## CH3CH2I adsorbed on the Rh(111) surface with 1.9 preadsorbed acetylacetonate ligands per nm², 1.57 nm² cell, acac: acetylacetonate
optB88-vdW//rev-vdW-DF2 results
remark: the same calculation in rev-vdW-DF2 missed its lab check on clean surfaces; the clean surface's cell may differ in width
change in adsorption energy from the clean surface (positive if weaker): 0.09 eV

## amorphous In-Ga mixed oxide with a molar In-to-Ga ratio of 1:2, Ga atom (bonded to 4 O at 1.81 to 1.90 Å) (the higher in coupling of 2 such), quenched structure 6, no defects
r2SCAN with semicore states results
remark: such values missed their lab check; a learned potential made the glass
quadrupole coupling C_Q of ⁷¹Ga: -16.7 MHz

## gas-phase reaction HfCpH3 → HfCpH2 + H
a collision-limit estimate on CCSD(T)//PBE0-D3(BJ) results
remark: not checked against measurements
log10 of an upper bound on the high-pressure rate constant in s⁻¹ (200 °C): -19.8
log10 of an upper bound on the high-pressure rate constant in s⁻¹ (300 °C): -13.4
log10 of an upper bound on the high-pressure rate constant in s⁻¹ (400 °C): -8.9

## O dangling bond (backed by one Si) with added OH near the interface of SiO2 on Si0.75Ge0.25(001) strained to Si, depth in a-SiO2 = 5.4 Å, relative to interface 1
DFT-r2SCAN results
remark: one site in one model; shallow levels aren't counted; a lower structure may be missing
stable charge across the gap of Si0.75Ge0.25: 0.00 e